When CsYbGeTe3 (Cmcm) is calculated with r2SCAN+rVV10, the magnetic moment on the ytterbium atom is 0.27 Bohr magnetons.
When SrMoON2 (P1) is calculated with r2SCAN meta-GGA, the K0 is 124 GPa.
When TiNbMn2 (Fm-3m) is calculated with r2SCAN meta-GGA, the shortest Nb–Mn distance is 2.61 Å and the shortest Ti–Mn distance is 2.61 Å.
When TlBaSCl (R3m) is calculated with r2SCAN+rVV10, the shortest Ba–S distance is 3.09 Å, the shortest Tl–S distance is 3.09 Å and the shortest Ba–Cl distance is 3.10 Å.